DFT results

With PBEsol molecular dynamics, we obtain for one impact of a neutral 5 eV Cl atom on monolayer WS₂ (normal incidence, impact line 0.49 Å from a top S atom and 1.42 Å from a W atom 1.6 Å below the top, slab at 0 K) (remark: not checked against measurements; one trajectory, not a mean) a max. Cl depth relative to the highest host atom (positive below, negative above) of -1.31 Å and a largest energy transferred to a single slab atom of 2.60 eV.